DFT results

rhombohedral NiO$_6$PtSr$_3$ (R$\bar{3}$c, #167), (11$\bar{2}$0) facet, 2 Sr termination above 2 O, from the bulk band edges by r2SCAN+U -> conduction band minimum below the vacuum level 0.25 eV
monoclinic BiSe$_2$ (C2/m, #12), (001) facet, Se termination above Bi, from the bulk band edges by r2SCAN+rVV10 -> conduction band minimum below the vacuum level 4.02 eV
monoclinic BrCdS$_2$Sb (C2/m, #12), (001) facet, S termination above Sb, from the bulk band edges by DFT-r2SCAN -> conduction band minimum below the vacuum level 3.84 eV
triclinic Rb$_2$Ni(H$_2$P$_2$O$_7$)$_2$·2H$_2$O (P$\bar{1}$, #2), (001) facet, O termination above HO, from the bulk band edges by r2SCAN+U -> conduction band minimum below the vacuum level 2.38 eV
trigonal CaF$_6$Pt (P$\bar{3}$1c, #163), (10$\bar{1}$2) facet, 2 F termination above 2 F, from the bulk band edges by DFT-r2SCAN -> conduction band minimum below the vacuum level 5.48 eV
monoclinic MgMo$_2$O$_7$ (P2$_1$/c, #14), (11$\bar{2}$) facet, O (out of 3 O) termination above O (out of MoO$_2$), half a plane of O, O, MoO (out of MoO$_2$), MoO, 2 O (out of 3 O) and MgO, from the bulk band edges by DFT-HSE06 -> conduction band minimum below the vacuum level 4.93 eV
half-Heusler NbRuSb (F-43m), (111) surface, ending in Sb over Ru, from the bulk band edges by DFT-r2SCAN -> conduction band minimum below the vacuum level 4.43 eV
tetragonal AsBSi$_2$ (I$\bar{4}$2d, #122), (101) facet, half a plane of Si termination above As, from the bulk band edges by DFT-HSE06 -> conduction band minimum below the vacuum level 4.52 eV
orthorhombic CuF$_4$K$_2$ (Cmce, #64), (001) facet, F termination above K$_2$CuF$_2$, from the bulk band edges by DFT-HSE06 -> conduction band minimum below the vacuum level 2.84 eV
monoclinic Fe$_2$O$_5$Rb$_4$ (C2/c, #15), (010) facet, Rb termination above Rb and 2 O, from the bulk band edges by r2SCAN+U -> conduction band minimum below the vacuum level -0.06 eV
tetragonal AgCdCuGeSe$_4$ (I$\bar{4}$, #82), (103) facet, Se termination above Ge, from the bulk band edges by r2SCAN+rVV10 -> conduction band minimum below the vacuum level 5.15 eV
chalcopyrite AlCuSe$_2$, (101) facet, Se termination above Al, Se and Al, from the bulk band edges by DFT-r2SCAN -> conduction band minimum below the vacuum level 3.89 eV